{"compound": "Ta6O", "space_group": "C2/m", "system": "+2.4% biaxial strain parallel to (001), zero out-of-plane strain", "method": "HSE06", "electronic DOS in a window of about ±0.2 eV centered on the Fermi energy [states/eV per atom]": 0.418, "strain energy E_s [meV/atom]": 28.70, "average of the two in-plane principal stresses (tension taken as positive) [GPa]": 11.17}
{"compound": "Cs2Cd2SSe2", "space_group": "C2/m", "system": "+2% biaxial strain in the (100) plane", "method": "SevenNet-0+D3(BJ) (machine-learned potential)", "strain energy E_s [meV/atom]": 2.729, "average of the two in-plane principal stresses (tension taken as positive) [GPa]": 0.631}
{"compound": "AuGaTe2", "space_group": "P1", "system": "(001)-plane biaxial strain: -0.5%", "method": "TASK", "calculated min. direct gap [eV]": 1.296}
{"compound": "Ru4NiPt3P4", "space_group": "P-43m", "method": "PBEsol+DMFT", "highest long-lived on-site d-electron moment in the paramagnetic (PM) phase [Bohr magnetons]": 0.099, "maximum short-time (τ = 0) d-shell moment [Bohr magnetons]": 1.477, "quasi-particle mass in units of the bare band mass": 1.148}
{"compound": "Cs2RuBr5Cl", "space_group": "I4mm", "method": "PBEsol", "magnetization M [μB per atom]": 0.22}
{"compound": "ZnSb2Se", "space_group": "R3m", "method": "PBEsol+D3", "min. optical phonon freq. at Γ (imag. as negative) [cm-1]": 34.38}
{"compound": "InTiZnGa", "space_group": "Pmmm", "method": "r2SCAN", "electrical resistivity at 300 K [micro-ohm cm]": 9.6}
{"compound": "CaLiBi", "space_group": "I4/mmm", "method": "WC", "atomic volume [Å³/atom]": 27.3}
{"compound": "Cs2LiTlCl6", "space_group": "Fm-3m", "system": "+0.5% biaxial strain in the (001) plane", "method": "r2SCAN", "static k value": 15.4}
{"compound": "alpha-Co", "space_group": "P63/mmc", "system": "-2% [1-100] uniaxial strain", "method": "PBEsol", "magnetization M [μB per atom]": 1.57, "lab value": "unstrained Co (P63/mmc): saturation moment per atom 1.72 μB (bulk)"}
{"compound": "Mg2Cd4ZnTe7", "space_group": "R3m", "method": "PET-MAD-S 1.6+D3(BJ) (machine-learned potential)", "remark": "without LO-TO splitting", "highest Γ-point phonon frequency [cm-1]": 291}
{"compound": "Li2GaBS4", "space_group": "I-4", "method": "RPA@r²SCAN", "formation enthalpy [eV/atom]": -1.16}
{"compound": "NaNiO2", "space_group": "P21/c", "system": "shear strain of +4.5% between the [100] and [010] directions", "method": "HSE06", "magnetization M [μB per atom]": 0.25}
{"compound": "TlLiCa3O4", "space_group": "Cm", "method": "PBEsol", "calculated min. direct gap [eV]": 2.478}
{"compound": "CaBi", "space_group": "P63/mmc", "method": "PBEsol", "atomic volume [Å³/atom]": 33.7}
{"compound": "Sn2PtS3Se3", "space_group": "Cm", "system": "+2% biaxial strain parallel to (001), zero out-of-plane strain", "method": "rVV10", "strain energy E_s [meV/atom]": 8.934, "average of the two in-plane principal stresses (tension taken as positive) [GPa]": 2.890}
{"compound": "Mg3CdSe4", "space_group": "P-43m", "method": "PBEsol", "polycrystalline shear wave velocity [km/s]": 1.964, "Debye characteristic temperature from elastic data [K]": 220.4}
{"compound": "CsLaTe2O8", "space_group": "P-3m1", "method": "r2SCAN", "density [g/cm³]": 3.917, "average nearest-neighbor distance ⟨d_NN⟩ [angstrom]": 1.984, "a-axis length [angstrom]": 6.148, "unit-cell parameter c [angstrom]": 8.482, "average of the 4 shortest interatomic distances from the Te site [angstrom]": 1.816}
{"compound": "SnBrI3", "space_group": "P21", "system": "at a pressure of 2 GPa", "method": "CAM-B3LYP", "calculated min. direct gap [eV]": 4.746}
{"compound": "In3Al2AsSb4", "space_group": "R3m", "method": "LDA", "atomic volume [Å³/atom]": 30.3}
{"compound": "Zn2Hg2Se2STe", "space_group": "Pm", "method": "Stillinger-Weber (force field)", "atomic volume [Å³/atom]": 25.9}
{"compound": "AlGa3S4Te2", "space_group": "Cm", "method": "r2SCAN", "formation enthalpy [eV/atom]": -0.80}
{"compound": "CaCd2ZnSe4", "space_group": "R3m", "method": "rMGGAC", "orientationally averaged effective hole mass (harmonic average) [m_0]": 0.631}
{"compound": "HInSe2", "space_group": "R3m", "method": "HSE06", "density [g/cm³]": 4.579, "average nearest-neighbor distance ⟨d_NN⟩ [angstrom]": 2.051, "a-axis length [angstrom]": 4.075, "unit-cell parameter c [angstrom]": 20.71, "avg. 1NN shell distance (Se site) [angstrom]": 2.007}